Calculated properties

crystal  system  theory  remark  result
reaction 3 NiSi(s) + Ni(PF3)4(g) → 2/3 Ni5P4(s) + 2/3 NiP2(s) + 3 SiF4(g)  -  r2SCAN+rVV10//rev-vdW-DF2  this method missed its lab check, putting depositions too far uphill  reaction free energy at 200 °C with each gas at 1 bar -10.70 eV; reaction free energy at 300 °C with each gas at 1 bar -10.94 eV; reaction free energy at 400 °C with each gas at 1 bar -11.18 eV
reaction Ni(Me-amd)2(g) + 5 AlH3(N(CH3)3)(g) → NiAl3(s) + 2 AlH2(Me-amd)(g) + 5 N(CH3)3(g) + 11/2 H2(g)  Me-amd: N,N'-dimethylacetamidinate  r2SCAN+rVV10//rev-vdW-DF2  this method missed its lab check, putting depositions too far uphill  reaction free energy at 200 °C with each gas at 1 bar -7.81 eV; reaction free energy at 300 °C with each gas at 1 bar -8.61 eV; reaction free energy at 400 °C with each gas at 1 bar -9.42 eV
the reaction Sc(Me-amd)3(g) + 3 AlH3(N(CH3)3)(g) → Al3Sc(s) + 3 N(CH3)3(g) + 3 CH3CHNCH3(g) + 3 HCN(g) + 6 H2(g)  Me-amd: N,N'-dimethylacetamidinate  optB88-vdW//rev-vdW-DF2  this method missed its lab check, putting depositions too far uphill  reaction free energy at 300 °C with each gas at 1 bar -0.76 eV
the reaction 2 RuH2(PF3)4(g) + 3 SiHCl3(g) + H2(g) → Ru2Si3(s) + 8 PF3(g) + 9 HCl(g)  -  optB88-vdW//rev-vdW-DF2  this method missed its lab check, putting depositions too far uphill  reaction free energy at 200 °C with each gas at 1 bar 0.22 eV
reaction Ni(PF3)4(g) + SiH3N(CH3)2(g) → NiSi(s) + 4 PF3(g) + CH3NCH2(g) + 2 H2(g)  -  optB88-vdW//rev-vdW-DF2  this method missed its lab check, putting depositions too far uphill  reaction free energy at 200 °C with each gas at 1 bar -1.60 eV; reaction free energy at 300 °C with each gas at 1 bar -2.31 eV; reaction free energy at 400 °C with each gas at 1 bar -3.02 eV